Computed values

Compound, Space group, Case, Method, Remark, Result
clean m-HfO2(001), -, "Si atom (bonded to 3 H and N; one of 2 alike) of intact adsorbed trisilylamine, coverage 0.95 per nm²", PBEsol ΔSCF on r2SCAN+rVV10 geometries, "its lab check passed, but had no case like this; the surface is metastable, as it has a lower form; at best metastable, as a reacted form is lower; a bond of the surface opens", binding energy Eb of the silicon 2p3/2 level with respect to the vacuum level of the surface without adsorbates (calibrated to one measured line) 106.54 eV
HfZrO4, "Pc, no. 7", "yttrium-on-hafnium substitution (Y_Hf), polar orthorhombic phase, Hf and Zr in alternate (001) planes, charge +1, spin 1, about C1 symmetry, nucleus: Zr with 7 O at 2.06 to 2.24 Å, 4.21 Å from the atom with the most spin", HSE06 hybrid DFT, "a lower, rearranged state exists; the defect's images may have set the spin's place", quadrupole interaction constant eQV_zz/h for zirconium-91 30.9 MHz; ηQ 0.20; atomic spin population (Voronoi partitioning) -0.022 electrons; s contribution to the site's PAW-sphere spin magnetisation -0.003 electrons; p-orbital spin population in the atom's PAW sphere -0.001 electrons; d-orbital spin population in the atom's PAW sphere -0.017 electrons
the reaction SiH3SiH2SiH2* → SiH3SiH2* + SiH2* on Si-terminated HfSi(210) (axes b < c < a), -, -, harmonic transition-state theory on RPBE//rev-vdW-DF2, an adsorbate has partly split; the saddle has no imaginary mode on a rigid slab, "log10 of the forward rate constant in s⁻¹ at 200 °C 10.1; log10 of the forward rate constant in s⁻¹ at 300 °C 10.6; log10 of the forward rate constant in s⁻¹ at 400 °C 11.0; lg(k_rev/s⁻¹) at 300 °C, site-normalised, unit coverages 8.1"
polar Pca2₁ phase of ZrO2 with 3.12 cat.% Zn and compensating vacancies on 1.56% of O sites, -, "(111) film at -2% biaxial strain, one quasi-random Zr31ZnO63 cell, uniform polarization reversal with oxygen crossing the cation planes, through Pbcm", DFT (PBEsol), the same calculation in r2SCAN+rVV10 missed its lab check; real films switch at far lower fields, "intrinsic coercive field for forward switching, from the steepest slope of the energy path 13.4 MV/cm; ideal coercive field from the steepest point of the switching energy profile, backward 13.8 MV/cm"
"Si(100)-(2×1), with one H on each dimer atom", -, "band of the bend of CH bonded to two C and Ru (mixed with the C-C stretch of CH bonded to two C and Ru; the 2nd highest in wavenumber of 5 such; 2 modes per cell) at the reacting site after the step Si-H* + Ru(EtCp)(dmpd) → Si-Ru(EtCp)* + Hdmpd (dmpd = 2,4-dimethylpentadienyl), 1.2 nm² cell", DFT (PBEsol), not checked against measurements; the product may have lower forms, IR intensity per cell from the dynamic dipole normal to the surface 0.1 km/mol
HfH(NH2)Cl adsorbate on the Hf/N-terminated HfN(100) facet, -, -, RPBE//rev-vdW-DF2, the same calculation in rev-vdW-DF2 missed its lab check, "E_f (vs. Hf(s), HCl(g), NH3(g), H2(g)) -3.02 eV"
gas-phase oxidative addition IrCp + H2O → IrHCp(OH), -, -, ωB97X-D3(BJ), -, "activation entropy ΔS‡ at 298 K and 1 bar (triplet pathway, relative to isolated reactants) -151.8 J/(mol K); ΔZPVE from separated reactants to the transition state on the triplet PES -1.6 kJ mol⁻¹"
3C-SiC, "F-43m, no. 216", "beryllium-on-silicon substitution (Be_Si), 3C polytype, charge -1, spin 1/2, about C3v symmetry, nucleus: Be with 3 C at 1.82 to 1.83 Å, part of the defect, 2.3 Å from the atom with the most spin", HSE06 hybrid DFT, -, A_iso(⁹Be) 2.68 MHz; ⁹Be dipolar HFC constant A_dip (A∥ = A_iso + 2A_dip) -1.42 MHz; ⁹Be quadrupole coupling constant 1.74 MHz; ηQ 0.00; atomic spin population (Voronoi partitioning) 0.053 electrons; s contribution to the site's PAW-sphere spin magnetisation -0.002 electrons
β-Si3N4(0001) with respective NH2 and NH surface densities of 6.0 and 6.0 nm⁻², -, "reaction Si-N-H* + AlCl3 → Si-N-AlCl2* + HCl (next cycle's ligand exchange; following N-H* + SiCl4 → N-SiCl3* + HCl and then N-SiCl3* + NH3 → N-SiCl2(NH2)* + HCl and then N-SiCl2(NH2)* + NH3 → N-SiCl(NH2)2* + HCl and then N-SiCl(NH2)2* + NH3 → N-Si(NH2)3* + HCl; the grafted Si is bonded to one NH of the surface), 1.50 nm² cell", r2SCAN+rVV10, -, new Al-N bond length in the product 1.80 Å
"aqueous conversion of [Hf(C2H4NO2)(OH)(H2O)4]²⁺ (pentagonal bipyramidal, singlet, ligand bound by 1 O on N and 1 carbonyl O, protonated at amide N) to [Hf(C2H4NO2)(OH)(H2O)5]²⁺ (dodecahedral, singlet, ligand bound by 1 O on N and 1 carbonyl O, protonated at amide N)", -, "balanced by liquid water; ligand, in any protonation state: acetohydroxamate", LC-ωPBE-D3(BJ)/SMD//B3LYP-D4 with no outer waters, not checked against measurements, standard Gibbs free energy change at 25 °C 22.1 kJ mol⁻¹
amorphous In3GaZn2O8 with an amorphous HfO2 overlayer, -, In atom (bonded to 5 O at 2.11 to 2.25 Å; 2.4 Å from the defect's centre; 0.1 Å into the amorphous In3GaZn2O8 from the interface) at an O vacancy (charge +2; 0.7 Å into the amorphous In3GaZn2O8 from the interface) in a stack, HSE06 ΔSCF, atoms' shifts narrowly missed their lab check; one small model of the interface; not converged with the cell's size, In 3d binding energy shift with respect to the same atom without the defect 0.67 eV
amorphous organosilicate dielectric (SiCOH) with a CH2 bridge fraction of 0.25 (model composition Si32C16O48H32), -, "reaction Si-O + H2S → Si-SH + H-O of one molecule with one Si-O bond, at one 1.63 Å bond picked as typical, with the attacked Si bonded to 4 O, and the leaving O to 2 Si at an angle of 144° to the bond", transition-state theory on r2SCAN+rVV10, not checked against measurements; the glass is a bond-switching model; no tunnelling or back reaction, "base-10 logarithm of the ZPE-inclusive rate prefactor in s⁻¹ at 25 °C 9.4; lg k at 400 °C (rate constant k in s⁻¹, reactant molecule already beside the bond) -10.1; log10 of the reaction rate per bond in s⁻¹ at 400 °C, in equilibrium with the gas at 1 bar -12.8; base-10 logarithm of the ZPE-inclusive rate prefactor in s⁻¹ at 400 °C 9.9; lg k at 900 °C (rate constant k in s⁻¹, reactant molecule already beside the bond) -1.5; log10 of the reaction rate per bond in s⁻¹ at 900 °C, in equilibrium with the gas at 1 bar -5.2"
clean (111) surface of iridium, -, "surface Ir atom (bonded to 9 Ir, and to Ti of the adsorbate; 0.1 Å above the adsorbate-free surface's top heavy atom) beside the adsorbed product of the step TiCl4 → TiCl3* + Cl*, coverage 0.98 per nm²", PBEsol ΔSCF on r2SCAN+rVV10 geometries, "its lab check passed, but had no case like this; the product may have lower forms", "Ir 4f7/2 core-level binding energy (CLBE, Fermi-level reference, aligned to one measured peak) 60.54 eV; Ir 4f7/2 BE shift from the substrate signal -0.27 eV"
W, Pm-3n, "A15 structure, in shear on (001) along [010], other stresses relaxed", r2SCAN meta-GGA, -, length of the most stretched W–W bond at 38.5% shear strain 3.345 Å
α-cristobalite SiO2(101) surface with 4.9 single silanol groups per nm², -, "O atom (in C13H17O4Zr; bonded to C and Zr; accepting 2 H bonds from O) of the adsorbed product of the step O-Zr(MeCp)2(OMe)* + O3 → O-Zr(MeCp)(OMe)(MeCpO3)* (earlier: Zr(MeCp)2Me(OMe) binds at O-H and loses Me as CH4), coverage 0.61 per nm²", HSE06 ΔSCF on r2SCAN+rVV10 geometries, not checked against measurements; the product may have lower forms, core-level O 1s binding-energy shift (relative to O bonded to C and Zr in gaseous Zr(MeCp)2Me(OMe)) 1.46 eV
a Si vacancy near the interface of nitrided SiO2 on the polar faces of 4H-SiC, -, "0.6 Å into the 4H-SiC from interface 1, the Si face, (0001), of 4H-SiC against nitrided SiO2, at a site bonded to 3 C + 1 N", HSE06 hybrid DFT, one site in one model; the defect moves or rebonds away from this site; this method missed its lab check, "Et − Ev (+2/+1), 4H-SiC 1.35 eV; thermodynamic charge-transition level ε(+2/+1) below the conduction-band minimum of 4H-SiC 1.79 eV; (+2/+1) charge transition level above the a-SiO2 VBM 3.90 eV; E_CBM(a-SiO2) − ε(+2/+1) 3.57 eV; Et − Ev (+1/0), 4H-SiC 1.83 eV; thermodynamic charge-transition level ε(+1/0) below the conduction-band minimum of 4H-SiC 1.31 eV"
R-type (parallel) bilayer GaSe sliding from the AbbA BccB state to the AbbA CaaC state, -, "at +2% biaxial strain, sites lettered from the bottom, anions in capitals", DFT-LDA, not checked against measurements, 2D elastic stiffness constant C11 of the monolayer 69.6 N/m; 2D elastic stiffness constant C12 of the monolayer 13.8 N/m
"aqueous Si-N bond scission in Si(SiH3)2(NH2)-NHSiH3, a silicon-rich nitride cluster, by the HF2⁻ anion", -, "3 further explicit waters, etchant at 1 mol/L, associative path", ωB97M-V/SMD//B3LYP-D4, this method missed its lab check, "Eel(INT3, adduct) − Eel(separated reactants) -63.1 kJ mol⁻¹; TS4 electronic energy for the H-transfer step referenced to the reactants at infinite separation -47.8 kJ mol⁻¹; electronic energy of the adduct formed as the fourth intermediate, taking the reactants at infinite separation as zero -57.6 kJ mol⁻¹; electronic energy of the 5th TS (Si-N bond breaks) minus the sum of the electronic energies of the isolated reactants -52.3 kJ mol⁻¹; electronic energy of the exit-channel complex relative to the separated-reactant asymptote -105.5 kJ mol⁻¹"
clean (111) surface of platinum, -, "surface Pt atom (bonded to 9 Pt, and to Ge of the adsorbate; 0.1 Å above the adsorbate-free surface's top heavy atom) beside the adsorbed product of the step GeH4 → GeH3* + H*, coverage 0.94 per nm²", RPBE ΔSCF on r2SCAN+rVV10 geometries, "its lab check passed, but had no case like this; the program warned about the relaxation's electronic state; the product may have lower forms", "Pt 4f7/2 core-level binding energy (CLBE, Fermi-level reference, aligned to one measured peak) 71.33 eV; Pt 4f7/2 BE shift from the substrate signal 0.27 eV"
reaction Co(acac)3* → Co(acac)2* + acac* on Co/Si-terminated CoSi2(110), -, acac: acetylacetonate, rev-vdW-DF2, this method puts whole depositions too far uphill, reaction energy for separately adsorbed reactants and products -2.16 eV
"hydroxylated monoclinic ZrO2(-111), with 4.5 bridging OH per nm²", -, "surface Zr atom (bonded to 6 O, and to N of the adsorbate; 1.5 Å below the adsorbate-free surface's top heavy atom) beside the adsorbed product of the step O-Zr(NMe2)3* → O-Zr(NMe2)(NMeCH2)* + HNMe2 (earlier: Zr(NMe2)4 binds at O-H and loses NMe2 as HNMe2), coverage 0.75 per nm²", r2SCAN ΔSCF on r2SCAN+rVV10 geometries, "its lab check passed, but had no case like this; its calibration, in a metal, may not carry over; the product may have lower forms; less sure for a transition metal in a compound", binding energy Eb of the zirconium 3d5/2 level with respect to the vacuum level of the surface without adsorbates (calibrated to one measured line) 186.04 eV
bare α-Al2O3 (0001) substrate, -, "Si atom (in Cl3Si; bonded to 3 Cl) of the adsorbed product of the step SiCl3* → SiCl2* + Cl* (earlier: Si2Cl6 dissociates at its bond to SiCl3; SiCl3 = trichlorosilyl), coverage 0.73 per nm²", HSE06 ΔSCF on r2SCAN+rVV10 geometries, "its lab check passed, but had no case like this; the product may have lower forms", binding energy Eb of the silicon 2p3/2 level with respect to the vacuum level of the surface without adsorbates (calibrated to one measured line) 107.36 eV
amorphous In-Ga-Zn oxide (In:Ga:Zn = 1:1:2), -, "Zn atom (bonded to 4 O; 2.52 Å from the defect) at an O vacancy holding one H (charge -1; as H on metal; the missing O was bonded to 2 Ga and 1 Zn; nearest metals Ga at 1.5 Å, Ga at 1.7 Å, Zn at 2.1 Å, Zn at 3.2 Å and Zn at 3.4 Å)", r2SCAN meta-GGA, "such values missed their lab check; a learned potential made the glass; metals trap two of the electrons, and in HSE06 such forms are almost never as stable as charge +1; the sign means little, as η is near 1", ⁶⁷Zn quadrupole coupling constant (C_Q) 15.2 MHz; asymmetry parameter η of the electric field gradient tensor 0.95
Al₂SbAs, P4̄m2, "bismuth atom occupying an aluminum lattice site, ordered alloy", HSE06 hybrid DFT, a further charge may be stable; a charge may not be stable, highest stable charge state 2 e